Calculated properties

PET-OMat-S (machine-learned potential) gives Al1 Ga1 N1 P1 in R3m, rhombohedral a lowest zone-center optical phonon frequency (negative if imaginary) of 116.3 cm^-1. DFT-PBE gives Sn6GeC9 in R3m a volume per atom of 15.3 Å³ per atom. RPBE predicts that ZrTaTi6Si8 in Pmm2 has a computed bandgap energy of 0.00 eV. DFT (LDA) predicts that In2Ag3Bi2 in C2/m has a ΔHf of 0.11 eV per atom.